gallium phosphide (GaP), K on the Ga site ($\mathrm{K_{Ga}}$)
functional: hybrid DFT (HSE06)
r$_{min}$(K–P), charge state q = 0: 2.78 Å
Δr(K) from the lattice site, q = 0: 1.20 Å
r$_{min}$(K–P), charge state q = -1: 2.70 Å
Δr(K) from the lattice site, q = -1: 1.03 Å
r$_{min}$(K–P), charge state q = -2: 2.73 Å
Δr(K) from the lattice site, q = -2: 0.95 Å